DFT results

formula  symmetry  case  method  remark  result
orthorhombic FeLuO$_3$(100) slab  -  5.5 Å film  HSE12s  doubtful: the result may have an error that comes from the set-up or the analysis  largest spin moment on one atom 4.127 μB
ordered Sc$_{0.375}$In$_{0.375}$Ga$_{0.25}$N  C2/m  S$_{N}$ (site 5 of 5), 1 in 24  HSE06  doubtful: it includes the strain energy of another functional's geometry  substitution energy 1.60 eV
Rb2LiVO4  Cmc21  neutral Rb vacancy (7-fold site), 32-atom cell  LDA+U  -  net spin moment of the cell 1.002 μB; largest spin moment on one atom 0.103 μB
CGe$_2$Mn$_2$Zr$_2$(100) slab  I4/mmm  7.6 Å film  r²SCAN  -  net magnetic moment 0.96 μB per atom
Al$_9$NbTa$_2$  I4/mmm  Fe$_{Al}$ (site 4 of 4), 1 in 36  r²SCAN  -  density of states within about 0.4 eV of the Fermi level 0.210 states/eV per atom; spin polarisation near the Fermi level -12.81 %; net spin moment of the cell 4.1 μB; largest spin moment on one atom 3.185 μB
CN$_3$Zr$_4$  P-3m1  -  HSE06  -  theoretical band gap 0.00 eV
Hf$_5$Pd$_3$(110) slab  P4/mmm  6.9 Å film  r²SCAN  -  mean distance to the nearest neighbour 2.768 Å; distance between the film's outermost nuclei 4.938 Å; shortest distance between two atoms 2.700 Å
ordered Ga$_{0.25}$Al$_{0.75}$As$_{0.75}$Sb$_{0.25}$(11-20) slab  P3m1  6.1 Å film  PBEsol  -  electron affinity 4.59 eV